Simulation summary

| Formula | Symmetry | System | Theory | V/N [Å³/atom] |
|---|---|---|---|---|
| SrPbTi2O6 | No. 123 | -2% biaxial strain in the (001) plane | r2SCAN | 11.8 |